formula; system; functional; remark; d(C_ads–Co_surf), shortest [Å]; max. C-H bond length (adsorbate) [Å]
CH₃_ad on the CoAl(110) facet terminated by both Al and Co and already bearing Al(CH₃) at a surface density of 6.6 nm⁻²; simulation cell of 0.91 nm² in the surface plane; rev-vdW-DF2; the layer rearranges into a higher form than its reference, and a lower one may exist; 2.05; 1.11